Within HISS, interstitial oxygen close to the interface of amorphous Al2O3 with the (001) face of In2O3 in the bixbyite structure (2.7 Å into the amorphous Al2O3 from interface 2, bonded to 1 Al + 1 In + 1 O at charge +2, bonded to 2 Al + 2 In at charge -2) (remark: one site in one model; includes a wider rearrangement of the stack; the defect moves or rebonds away from this site; not converged with the cell's size; its depth differs with its charge; the same calculation in HSE06 missed its lab check) is found to have a (0/-2) charge-transition level measured from the valence-band top of bixbyite In2O3 of 3.08 eV.